First-principles data

When Ti3CoNi3Zn (No. 8) is calculated with PBEsol, the theoretical bandgap is 0.00 eV.
When Ag2CdGeSeTe3 (No. 40) is calculated with r²SCAN+D3(BJ), the theoretical bandgap is 0.00 eV.
When TiIr2 (No. 65) is calculated with TM, the theoretical bandgap is 0.00 eV.
We ran M08-SO on Cu3AgCd2Si2S4Te4 (C2) and found that its theoretical bandgap is 2.93 eV.
We ran HISS on Co2ZnSn4 (No. 166) and found that its theoretical bandgap is 0.00 eV.
When Cs4MgAsP (No. 160) is calculated with HSE06, the theoretical bandgap is 1.05 eV.
We ran PBEsol+DMFT on Ru2Ni3Cu2 (No. 166) and found that its theoretical bandgap is 0.00 eV.
We ran HSE06 on the (10-10) surface of Hf3Co2Au3 (P-62m) (6.0 Å film) and found that its theoretical bandgap is 0.00 eV.
When the (110) face of TaIr8 (No. 139) (film 11.6 angstroms in thickness) is calculated with MS-PBEl, the theoretical bandgap is 0.00 eV.
We ran mBEEF on the (101) face of Ca4PtAu (No. 123) (film 4.0 angstroms in thickness) and found that its theoretical bandgap is 0.00 eV.
When the (110) face of CsClF (No. 139) (film 6.0 angstroms in thickness) is calculated with HISS, the theoretical bandgap is 5.88 eV.
We ran MGGAC on a sheet of PtV2S6 (C2/m) (2 layers) and found that its theoretical bandgap is 0.00 eV.